DFT results

α-cristobalite SiO2(101) with 4.9 single silanols per nm², band of the antisymmetric C-H stretch of CH3 bonded to O (6 modes per cell) at the reacting site before the step O-Hf(OMe)3* + H2S → O-Hf(OMe)2(SH)* + MeOH (earlier: Hf(OMe)4 monomer binds at O-H and loses OMe as MeOH), 1.6 nm² cell by r2SCAN+rVV10 (remark: not checked against measurements) → infrared intensity per cell for polarization perpendicular to the surface 41 km/mol
hydroxylated α-Al2O3(0001) slab bearing 15.3 bridging OH per square nanometer of surface, band of the Si-O stretch of O bonded to two Al and Si (one mode per cell) at the reacting site before the step O-H* + O-SiMe2(NMe2)* → (O)2SiMe2* + HNMe2 (earlier: SiMe2(NMe2)2 binds at O-H and loses NMe2 as HNMe2), 1.4 nm² cell by DFT (PBEsol) (remark: not checked against measurements; rough, from few k-points) → integrated IR absorption intensity per cell, summed over both in-plane polarisations 27 km/mol
hydroxylated monoclinic HfO2(-111), with 2.3 terminal OH and 2.3 bridging OH per nm², band of the Hf-O stretch of O bonded to two Hf and Ru (mixed with the antisymmetric Hf-O stretch of O bonded to three Hf and Ru; Ru-O stretch of O bonded to two Hf and Ru; the higher in wavenumber of 2 such; one mode per cell) at the reacting site after the step O-H* + RuCp2 → O-Ru(C5H5)* + CpH, 1.3 nm² cell by DFT (PBEsol) (remark: not checked against measurements; the product may have lower forms; less sure, as it couples to atoms that were held; rough, from few k-points) → integrated IR absorption intensity per cell, summed over both in-plane polarisations 200 km/mol
otherwise hydrogen-saturated 2×1 silicon (001) surface, band of the Ge-H stretch of GeH bonded to Ge and two Si (one mode per cell) at the reacting site before the step Br* + H* → HBr(g) (at the two atoms of one dimer (Ge-Br and Ge-H)), 2.4 nm² cell by r2SCAN+rVV10 (remark: not checked against measurements) → infrared intensity per cell for polarization perpendicular to the surface 19 km/mol
p(2×2)-O on Ir(111) at a quarter monolayer in fcc hollows, band of the bend of CH bonded to two C and Ru (the 3rd highest in wavenumber of 7 such; one mode per cell) at the reacting site after the step RuCp2 → C10H9Ru* + H* (RuCp2 dissociates at a C-H bond of a ring), 1.0 nm² cell by rev-vdW-DF2 (remark: not checked against measurements; the product may have lower forms) → infrared intensity per cell for polarization perpendicular to the surface 0.0 km/mol
β-Si3N4(0001) with OH and NH coverages of 6.0 and 6.0 nm⁻², band of the O-H stretch of hydrogen-bonded OH bonded to Si (the lower in wavenumber of 2 such; one mode per cell) at the reacting site after the step O-H* + Hf(NMe2)4 → O-Hf(NMe2)3* + HNMe2, 1.5 nm² cell by r2SCAN+rVV10 (remark: not checked against measurements; the product may have lower forms) → infrared intensity per cell for polarization perpendicular to the surface 4.6 km/mol
pristine Ru(0001), band of the C-H stretch of CH bonded to two C and O (one mode per cell) at the reacting site after the step AlMe2(OiPr) → AlMe(OiPr)* + Me*, 1.0 nm² cell by rev-vdW-DF2 (remark: not checked against measurements; the product may have lower forms) → infrared intensity per cell for polarization perpendicular to the surface 3.5 km/mol
pristine Mo(110), band of the C-H stretch of CH2 bonded to two Mo and N (the higher in wavenumber of 2 such; one mode per cell) at the reacting site after the step NMe2* → MeN=CH2* + H* (earlier: NMe2 is adsorbed alone), 1.1 nm² cell by rev-vdW-DF2 (remark: not checked against measurements; the product may have lower forms) → infrared intensity per cell for polarization perpendicular to the surface 0.4 km/mol